Simulation summary

orthorhombic ordered W0.5Mo0.5O3 (space group Amm2) (+3% biaxial strain in the (001) plane, other dimensions held) was studied in rev-vdW-DF2 (remark: doubtful: the gap is so narrow that the bands may be crossed or inverted), where its calculated minimum direct band gap equals 0.791 eV.

rhombohedral Ni2Co2WSi7 (space group R3m) was studied in DFT (PBEsol), where its DOS within ~0.4 eV of E_F equals 0.334 states/eV per atom.

Within GLLB-SC, CdZn2S3 (space group Imm2) (+1% biaxial strain in the (100) plane) is found to have a calculated minimum direct band gap of 2.725 eV.

orthorhombic ordered Ta0.5Nb0.5WMo (space group Amm2) (+2% uniaxial strain along [010]) was studied in DFT (PBEsol), where its unit-cell edge length a equals 3.165 Å, its unit cell dimension b equals 4.609 Å, its cell length c equals 13.35 Å, its theoretical density equals 14.21 g cm⁻³, its mean NN distance equals 2.699 Å and its shortest center-to-vertex distance in the Ta coordination polyhedron equals 2.756 Å.

Within DFT (LDA), trigonal Al2GaPAs2 (space group P3m1) (-1.5% uniaxial strain along [0001]) is found to have an average electron effective mass of 0.08 m0.

trigonal Ge2Ga2Se5 (space group P-3m1) was studied in MACE-MPA-0 (machine-learned potential) (remark: doubtful: it includes the strain energy of another functional's geometry), where its enthalpy of formation equals -0.35 eV per atom.

tetragonal Al2CuCo (space group P4/mmm) (-1.5% uniaxial strain along [100]) was studied in DFT (PBE), where its cell length c equals 6.035 Å, its theoretical density equals 5.881 g cm⁻³, its mean NN distance equals 2.501 Å, its shortest center-to-vertex distance in the Al coordination polyhedron equals 2.471 Å, its maximum first-shell Al–neighbour separation r_max equals 3.222 Å and its mean transverse strain ε_trans equals 0.575 %.

As measured, CaF2 (Fm-3m) at ambient pressure has a band gap of 12.6 eV. tetragonal calcium fluoride (space group P4_2/mnm) (at 2.5 GPa) was studied in GW (G₀W₀@PBE), where its calculated electronic band gap equals 10.67 eV.

rhombohedral HfZrCN (space group R3m) was studied in PET-OMAD-S (machine-learned potential), where its average volume per atom equals 12.0 Å³/atom.

spinel GeNi2O4 was studied in CHGNet 0.3.0 (machine-learned potential), where its average volume per atom equals 10.3 Å³/atom.

Within DFT (PBEsol), trigonal Ga2AlIn3P6 (space group P31m) is found to have a reciprocal of the direction-averaged inverse hole effective mass of 0.238 m0.

hexagonal MgCaGeSe3 (space group P-6) was studied in DFT (PBE), where its enthalpy of formation equals -0.89 eV per atom.

MgAl (space group P-6m2) was studied in MEAM (force field), where its average volume per atom equals 19.9 Å³/atom.

Zr3Nb2O10 (space group C2/m) (-0.8% uniaxial strain along [100]) was studied in DFT (PBEsol), where its energy relative to the unstrained structure equals 0.332 meV atom⁻¹ and its longitudinal stress in uniaxial tension (+) or compression (−) equals -1.458 GPa.

cubic Rh2CuSe4 (space group Fd-3m) was studied in DFT (LDA), where its DOS within ~0.4 eV of E_F equals 0.452 states/eV per atom.

monoclinic Hg7SeSTe5 (space group Cm) was studied in DFT (r2SCAN), where its unit-cell edge length a equals 19.70 Å, its unit cell dimension b equals 4.560 Å, its cell length c equals 11.14 Å, its theoretical density equals 7.696 g cm⁻³, its mean NN distance equals 2.732 Å and its lattice parameter β (conventional cell) equals 111.7 deg.